Computed values

| Compound | Space group | System | Functional | Remark | Result |
|---|---|---|---|---|---|
| Hf4CuP | P4/mcc | (101) surface, 6.0 Å film | GGA-PBEsol | - | WF 3.6 eV |
| Sc$_{4}$PtCu$_{2}$Al(11$\bar{2}$0) surface | #166 | 11.5 Å thick | GGA-PBEsol | - | WF 3.7 eV |
| LaPtAuSi$_{2}$(100) surface | #129 | 10.8 Å thick | HSE | doubtful: it includes the strain energy of another functional's geometry | specific surface energy 1.4 J/m² |
| anti-NiAs-type NbN | - | Cd-for-Nb substitution, 1 out of 18 | rev-vdW-DF2 | - | average DOS within approximately ±0.4 eV of the Fermi level 0.280 states/eV per atom |
| Ca$_{2}$ZnCdP$_{2}$ | #10 | - | HSE | - | a 6.805 Å; cell parameter along the b axis 4.138 Å; length of lattice vector c 9.976 Å; calculated density 3.855 g/cm3; mean nearest-neighbor separation 2.670 Å; β angle of the conventional unit cell 101.2 degrees |
| Ga$_{2}$GeSe(110) surface | #122 | 4.0 Å thick | vdW-DF-cx | doubtful: it includes the strain energy of another functional's geometry | specific surface energy 0.6 J/m² |
| CaNi$_{2}$Ga$_{2}$(100) surface | #129 | 6.2 Å thick | HSE | - | computed E$_{gap}$ 0.0 eV |
| VPt3S2Se6 | Pm | sheet, 1 layer | HSE12s | - | magnetic moment per atom 0.1 μB/atom |
| TiTaMoIr(110) surface | #216 | 4.4 Å thick | PET-MAD-S 1.6 (machine-learned potential) | - | specific surface energy 2.6 J/m² |
| HfTa2TiSi2 | Pmc21 | - | BEEF-vdW | - | cell volume per atom 17 A^3/atom |
| Li5AgV2S6Se2 | Cm | - | DFT-LDA | - | ΔE$_{f}$ -1.0 eV atom⁻¹ |
| HfS$_{3}$ | #11 | Cr-for-S substitution (site 2 of 3), 1 out of 24 | vdW-DF | doubtful: the moment doesn't fit the electron count, so bands are partly filled on this k-mesh | total magnetic moment per cell 4.658 μ_B; largest single-site spin moment (m$_{max}$) 3.778 μ_B |
| Ca$_{2}$TeCl$_{2}$ | #164 | - | DFT-LDA | - | c$_{13}$ 39.31 GPa; c$_{33}$ 55.95 GPa; c$_{44}$ 34.98 GPa; Poisson's ratio (Hill) 0.307; aggregate compressional wave velocity V$_{P}$ 4.549 km/s; isotropic aggregate V$_{S}$ 2.400 km/s |
| In$_{3}$Ga$_{2}$Sn$_{2}$(100) surface | #12 | 10.2 Å thick | r2SCAN+SOC | - | computed E$_{gap}$ 0.0 eV |
| Mn3GaN | Pm-3m | Fe substituting for Ga, 1 in 7 | HSE | - | average DOS within approximately ±0.4 eV of the Fermi level 0.270 states/eV per atom; spin polarisation near the Fermi level -21.31 %; total magnetic moment per cell 84.46 μ_B; largest single-site spin moment (m$_{max}$) 3.808 μ_B |
| NbCo$_{3}$Ni$_{3}$Al | #38 | Sn-for-Al substitution, 1 out of 4 | HISS | doubtful: the cell isn't fully relaxed | average DOS within approximately ±0.4 eV of the Fermi level 0.291 states/eV per atom; spin polarisation near the Fermi level -12.50 %; total magnetic moment per cell 20.36 μ_B; largest single-site spin moment (m$_{max}$) 2.214 μ_B |
| Pt$_{5}$Ni$_{4}$(001) surface | #12 | 7.6 Å thick | HSE | - | magnetic moment per atom 0.7 μB/atom |
| SnSi$_{3}$ | #59 | neutral Si on the Sn site, periodic cell with 32 atoms | rVV10 | - | computed max. energy gap near E$_{F}$ 0.393 eV; computed HOMO-LUMO gap 0.393 eV |
| La4Rh | I41/amd | - | r²SCAN | - | a 8.887 Å; length of lattice vector c 8.774 Å |
| Zr$_{6}$RuBi$_{2}$ | #157 | Hf-for-Zr substitution (14-fold site), 1 out of 18 | WC | doubtful: it includes the strain energy of another functional's geometry | substitutional energy 0.1 eV |
| MnSnSb$_{2}$O$_{8}$ | #65 | - | HSE | not the ground state | average DOS within approximately ±0.4 eV of the Fermi level 0.074 states/eV per atom; spin polarisation near the Fermi level 98.43 %; largest single-site spin moment (m$_{max}$) 4.364 μ_B |
| YAgS$_{2}$(100) surface | #5 | 13.3 Å thick | HISS | - | ionisation energy 7.1 eV |
| V3Ni | Pm-3n | - | r²SCAN | - | average DOS within approximately ±0.4 eV of the Fermi level 1.267 states/eV per atom |
| AlB2-type TiB$_{2}$ | - | - | PBEsol+SOC | - | average DOS within approximately ±0.4 eV of the Fermi level 0.143 states/eV per atom |
| NbAu$_{2}$(001) surface | #63 | 7.2 Å thick | r2SCAN+SOC | - | WF 4.9 eV |
| CdHg2ZnS4 | I-42m | P substituting for S, 1 in 16 | r²SCAN | - | computed max. energy gap near E$_{F}$ 0.666 eV; computed HOMO-LUMO gap 0.000 eV |
| γ′-TaCo$_{3}$ | - | - | GGA-PBEsol | - | average DOS within approximately ±0.4 eV of the Fermi level 1.101 states/eV per atom |
| BaPd$_{2}$Sb$_{2}$(100) surface | #129 | 4.7 Å thick | GGA-PBEsol | - | WF 3.6 eV |
| AlNbO4 | P21212 | (010) surface, 7.4 Å film | GGA-PBEsol | - | specific surface energy 1.3 J/m² |
| YbPb(101) surface | #123 | 8.3 Å thick | r²SCAN | - | specific surface energy 0.6 J/m² |
| hexagonal Gd2O2S | P-3m1 | (10-11) surface, 11.8 Å film | HISS | - | largest single-site spin moment (m$_{max}$) 6.930 μ_B |
| ZrGeSSe$_{3}$ | #36 | Ta-for-Zr substitution, 1 out of 6 | DFT-LDA | doubtful | total magnetic moment per cell 0.201 μ_B; largest single-site spin moment (m$_{max}$) 0.077 μ_B |